DFT results

When the (11-20) surface of BaAu2 (P6/mmm) (4.8 Å film) is calculated with r²SCAN, the E_vac − E_F is 3.81 eV.
When aluminum (Al) is calculated with PBE, the mean density of states in a window of roughly ±0.4 eV centred on E_F is 0.404 states/eV per atom, the polycrystalline shear modulus in the Voigt-Reuss-Hill approximation is 32.38 GPa, the Young's modulus (Voigt–Reuss–Hill average) is 85.28 GPa, the elastic constant C11 is 118.6 GPa, the elastic constant C12 is 57.03 GPa and the elastic constant C44 is 33.48 GPa. In experiments on it, the shear modulus is 26 GPa (bulk), the Young's modulus is 69 GPa (bulk), the C11 is 107 GPa (single crystal, 300 K), the C12 is 61.3 GPa (cubic, single crystal, 298 K) and the C44 is 28.5 GPa (fcc).